Formula, Case, Functional, Remark, Stable charge with the Fermi level at the VBM of amorphous In3GaZn2O8 [e], Stable charge with the Fermi level at the CBM of amorphous In3GaZn2O8 [e]
Mg substituting for In near the a-HfO₂/a-In₃GaZn₂O₈ interface, 3.2 Å into the amorphous In3GaZn2O8 from interface 1, hybrid DFT (HSE06), one site in one model; shallow levels aren't counted, 1, -1